We ran MACE-MPA-0 (machine-learned potential) on Co4Cu (P-6m2) and found that its C44 is 62.94 GPa and its polycrystalline Poisson's ratio ν (Hill average) is 0.309.
When VMo2C2 (R-3m) is calculated with PET-OMat-S (machine-learned potential), the C44 is 94.06 GPa, the polycrystalline Poisson's ratio ν (Hill average) is 0.308, the longitudinal sound velocity v_l (polycrystalline) is 7.219 km/s, the transverse acoustic velocity v_T in polycrystalline form is 3.801 km/s and the Θ_D (elastic) is 566.7 K.
When TiRuIrSn (Imm2) is calculated with MACE-MPA-0 (machine-learned potential), the C44 is 92.07 GPa, the polycrystalline Poisson's ratio ν (Hill average) is 0.318, the longitudinal sound velocity v_l (polycrystalline) is 5.425 km/s, the transverse acoustic velocity v_T in polycrystalline form is 2.804 km/s and the Θ_D (elastic) is 373.6 K.
When barium hydride chloride (BaHCl) (P4/nmm) is calculated with r2SCAN, the C44 is 19.89 GPa, the polycrystalline Poisson's ratio ν (Hill average) is 0.273, the longitudinal sound velocity v_l (polycrystalline) is 3.864 km/s, the transverse acoustic velocity v_T in polycrystalline form is 2.159 km/s and the Θ_D (elastic) is 250.4 K.
When CsLiCdSe2 (I-4m2) is calculated with PET-OMAD-S (machine-learned potential), the C44 is 12.69 GPa, the polycrystalline Poisson's ratio ν (Hill average) is 0.243, the longitudinal sound velocity v_l (polycrystalline) is 2.955 km/s, the transverse acoustic velocity v_T in polycrystalline form is 1.722 km/s and the Θ_D (elastic) is 188.7 K.
We ran rev-vdW-DF2 on MnPt2O6 (P-31m) and found that its C44 is 16.39 GPa, its largest atomic spin magnetic moment is 2.779 Bohr magnetons and its polycrystalline Poisson's ratio ν (Hill average) is 0.233.
When Fe2PdNi (I4/mmm) is calculated with EAM (force field), the C44 is 75.54 GPa and the polycrystalline Poisson's ratio ν (Hill average) is 0.364.
We ran PET-OMat-S (machine-learned potential) on Ta2IrCo2 (P4/mbm) and found that its C44 is 124.5 GPa, its polycrystalline Poisson's ratio ν (Hill average) is 0.318, its longitudinal sound velocity v_l (polycrystalline) is 4.956 km/s, its transverse acoustic velocity v_T in polycrystalline form is 2.559 km/s and its Θ_D (elastic) is 352.9 K.
We ran EAM (force field) on Co7PdNi2 (P3m1) and found that its C44 is 54.62 GPa and its polycrystalline Poisson's ratio ν (Hill average) is 0.346.
We ran PET-OMat-S (machine-learned potential) on BaPt3 (R-3m) and found that its C44 is 2.09 GPa and its polycrystalline Poisson's ratio ν (Hill average) is 0.348.
We ran MACE-MPA-0 (machine-learned potential) on Pt4Cu5 (I4/mmm) and found that its C44 is 80.66 GPa, its Γ-point frequency of the computational cell's topmost phonon branch is 189.0 1/cm, its polycrystalline Poisson's ratio ν (Hill average) is 0.362, its longitudinal sound velocity v_l (polycrystalline) is 4.084 km/s, its transverse acoustic velocity v_T in polycrystalline form is 1.897 km/s and its Θ_D (elastic) is 265.4 K.
We ran MACE-MPA-0 (machine-learned potential) on Fe2Ge (I4/mmm) and found that its C44 is 92.83 GPa, its polycrystalline Poisson's ratio ν (Hill average) is 0.343, its longitudinal sound velocity v_l (polycrystalline) is 5.311 km/s, its transverse acoustic velocity v_T in polycrystalline form is 2.596 km/s and its Θ_D (elastic) is 374.5 K.
We ran PET-OMAD-S (machine-learned potential) on LaScCu4 (P6/mmm) (remark: doubtful: it relaxed to a cell whose proportions differ from the given one's by over 8%) and found that its C44 is 9.11 GPa, its polycrystalline Poisson's ratio ν (Hill average) is 0.387, its longitudinal sound velocity v_l (polycrystalline) is 3.831 km/s, its transverse acoustic velocity v_T in polycrystalline form is 1.645 km/s and its Θ_D (elastic) is 214.1 K.
When WPd2Ag (P4/mmm) is calculated with EAM (force field), the C44 is 49.08 GPa and the polycrystalline Poisson's ratio ν (Hill average) is 0.381.
We ran r2SCAN on W2Fe3Si (P63/mmc) (remark: doubtful) and found that its C44 is 121.2 GPa, its polycrystalline Poisson's ratio ν (Hill average) is 0.260, its longitudinal sound velocity v_l (polycrystalline) is 5.832 km/s, its transverse acoustic velocity v_T in polycrystalline form is 3.320 km/s and its Θ_D (elastic) is 471.7 K.
When La2Ru3Ni (R-3m) is calculated with SevenNet-l3i5 (machine-learned potential), the C44 is 19.44 GPa and the polycrystalline Poisson's ratio ν (Hill average) is 0.461.